Computed values

HZO (No. 7), cobalt substituting for hafnium, total spin moment of 2 μB in the +1 charge state and 3 μB in the 0 charge state, with a metastable structure in the 0 charge state by HISS (remark: the same atoms are lower as another defect; a lower electronic state was found) → total mass-weighted distortion ΔQ (+1/0) 2.85 amu^½ Å, max. atomic displacement, +1/0 0.32 Å
H-covered Si(001)-(2×1) having one Ga atom as the nearest non-bonded neighbour of the reaction site among equivalent top-layer sites, reaction H* + H* → H2(g) (recombinative desorption) at neighbouring atoms of two dimers in one row (Si-H and Si-H), Ga with no H attached, in-plane cell area 2.36 nm2 by r2SCAN+rVV10 → ZPE correction to E$_a$ -0.10 eV, zero-point correction to ΔE$_{rxn}$, to the separated products -0.16 eV
4H-silicon carbide (No. 186), silicon vacancy defect adjacent to tin substituting for silicon, in the lowest-energy configuration along its migration path by HSE06 (remark: a rival form or path lies close; not checked against measurements) → defect relaxation volume for q = 0 -1.1 Å³
a-In-Zn-O (cation ratio In:Zn = 1:1), O atom (neighbours Zn at 1.91 Å (which has 4 O), Zn at 2.00 Å (4 O), In at 2.11 Å (6 O); 2.09 Å from the defect) at an O vacancy holding one H (charge +1; as H on metal; the missing O was bonded to 1 In and 3 Zn; nearest metals Zn at 1.7 Å, In at 2.2 Å, Zn at 2.4 Å, Zn at 2.5 Å and In at 3.3 Å) by r2SCAN ΔSCF (remark: not checked against measurements; a learned potential made the glass; without the cell's charged background, about 0.2 eV higher per unit of positive charge) → XPS chemical shift ΔE$_b$ of the O 1s level relative to its mean in the defect-free film -0.44 eV
amorphous In-Ga-Zn oxide (In:Ga:Zn = 1:1:2), O atom (bonded to 1 In, 1 Ga and 1 Zn; 3.66 Å from the defect) at interstitial H (charge +1; as a hydroxyl; nearest metals Ga at 2.4 Å, Zn at 2.5 Å, Ga at 3.2 Å, In at 3.3 Å and In at 3.6 Å) by r2SCAN (remark: not checked against measurements; a learned potential made the glass; without the cell's charged background, about 0.2 eV higher per unit of positive charge; with the core hole its sign may differ) → O 1s binding energy shift in the initial-state approximation, relative to the O mean in the pristine film 0.32 eV, O 1s binding energy shift in the initial-state approximation, relative to the same atom without the defect -0.04 eV
Mo(110) (clean surface), inhibitor layer of (diethylamino)trimethylsilane (bound by SiMe3(NEt2) → C4H10N* + SiC3H9*), in-plane cell area 1.54 nm² by rev-vdW-DF2//r2SCAN+rVV10 (remark: r2SCAN+rVV10 missed its lab check on layers' densities and losses) → differential adsorption reaction energy per molecule, 0 → 0.7 molecules/nm² (negative = exothermic) -2.48 eV, differential adsorption reaction energy per molecule, 0.7 → 1.3 molecules/nm² (negative = exothermic) -2.33 eV, differential adsorption reaction energy per molecule, 1.3 → 2 molecules/nm² (negative = exothermic) 0.84 eV
reaction Ni(EtCp)2* → Ni(EtCp)* + (EtCp)* on Al/Ni-terminated NiAl(110) by rev-vdW-DF2 (remark: this method puts whole depositions too far uphill) → surface reaction energy ΔE, each adsorbate in its own cell -1.71 eV
cyclo[C(CH$_3$)CH$_2$CH$_2$CH$_2$CH] surface species on iridium (211) by RPBE//rev-vdW-DF2 (remark: the same calculation in rev-vdW-DF2 missed its lab check) → binding energy to the surface (negative if bound) -0.86 eV, reaction energy of formation from gaseous CH$_4$ and gaseous H$_2$ 5.12 eV
Al(CH3CH(CH3)O)(N(CH3)2)2 adsorbed on Al-terminated γ-TiAl(110) by rev-vdW-DF2 → d$_{min}$(Al_ads-Al_surf) 2.66 Å, closest Al(ads)–Ti(surf) contact 2.81 Å, closest O(ads)–Al(surf) contact 1.91 Å, closest N(ads)–Al(surf) contact 2.10 Å, d_C–C of the adsorbed species 1.52 Å, intra-adsorbate Al–O bond length 1.87 Å
a-In–Ga–Zn–O with cation ratio In:Ga:Zn = 4:2:3, In atom (bonded to 6 O; 3.92 Å from the defect) at an O vacancy holding one H (charge +1; as H on metal; the missing O was bonded to 1 In, 1 Ga and 1 Zn; nearest metals Ga at 1.8 Å, In at 2.1 Å, Zn at 2.4 Å, In at 3.2 Å and Zn at 3.3 Å) by r2SCAN (remark: such values missed their lab check, which had only other elements; a learned potential made the glass) → QCC C_Q for In-115 188 MHz, asymmetry η$_Q$ of the quadrupole coupling tensor 0.78
PtSi(011) (Si termination, axes b < a < c) with a CH$_2$CHCH$_2$ adlayer, slab cell with a surface area of 1.58 nm² by RPBE//rev-vdW-DF2 (remark: not checked against measurements) → E$_{form}$ per adsorbate (mean, 0.6 nm⁻², reference states CH$_4$(g), H$_2$(g)) 2.68 eV, E$_{form}$ per adsorbate (mean, 1.9 nm⁻², reference states CH$_4$(g), H$_2$(g)) 2.72 eV, E$_{form}$ per adsorbate (mean, 2.5 nm⁻², reference states CH$_4$(g), H$_2$(g)) 2.75 eV, E$_{form}$ per adsorbate (mean, 3.2 nm⁻², reference states CH$_4$(g), H$_2$(g)) 2.84 eV, E$_{form}$ per adsorbate (mean, 3.8 nm⁻², reference states CH$_4$(g), H$_2$(g)) 2.90 eV, E$_{form}$ per adsorbate (mean, 5.1 nm⁻², reference states CH$_4$(g), H$_2$(g)) 3.03 eV
α-cristobalite SiO$_2$(101) surface with 4.9 single silanol groups per nm², gain peak (mostly the O-H stretch of weakly hydrogen-bonded OH bonded to Si) in the infrared difference spectrum (after less before, reacting groups only, field normal to the surface, 20 cm-1 line width) of the step O-H* + GaMe3 → O-GaMe2* + CH4, 1.6 nm² per periodic cell by r2SCAN+rVV10 (remark: such values missed their lab check in r2SCAN+rVV10; the product may have lower forms) → harmonic vibrational frequency 3636 cm⁻¹
a free-standing (101) film of 8 cation layers cut from polar orthorhombic (Pca21) ZrO2, polar axis c, in-plane lattice relaxed, with areas as cut, bare, faces named by its polarization as cut by r2SCAN+rVV10 (remark: not checked against measurements; the film left that phase as it relaxed, and what it became depends on the search; the k-mesh can miss a band edge) → IE (positive polar face) 5.54 eV, ionization potential of the negatively polarized surface 6.60 eV, electron affinity of the positive polar surface 2.42 eV, electron affinity of the negative polar surface 3.48 eV, calculated VBM–CBM gap (counting any surface states) 3.1 eV
O$_2$* → 2 O* on C$_2$H$_5$-precovered Ru(0001) (2.9 C$_2$H$_5$/nm²), slab cell with a surface area of 1.02 nm² by harmonic transition-state theory on RPBE//rev-vdW-DF2 (remark: an adsorbed state may be short-lived; it may split as it lands; the layer rearranges into a higher form than its reference, and a lower one may exist; the search may have missed a lower arrangement of the layer; no saddle, as the path falls straight to the products) → decadic logarithm of the forward rate coefficient in s⁻¹ at 200 °C 10.8, decadic logarithm of the forward rate coefficient in s⁻¹ at 300 °C 11.3, decadic logarithm of the forward rate coefficient in s⁻¹ at 400 °C 11.6
single Ru adatom on Cu(111) covered by one pseudomorphic Co layer by PBEsol (remark: the same calculation in r2SCAN+rVV10 missed its lab check on metal adatoms; the added element's arrangement is assumed) → ΔE$_{ads}$ from the free atom (negative = exothermic) -6.001 eV
a-SiN:H ([H] = 20 at.%, cell composition Si$_{44}$N$_{62}$H$_{26}$), reaction Si-H + CH3OH → Si-OCH3 + H2 of one molecule with one Si-H bond, at one 1.49 Å Si–H bond selected for a low product energy, attacked Si coordinated by 1 H and 3 N, leaving H by 1 Si by PBE0-D3(BJ) on r2SCAN+rVV10 geometries (remark: not checked against measurements; the glass is a bond-switching model) → energy of the unreacted molecule adjacent to the bond vs. the isolated molecule and guest-free glass -0.75 eV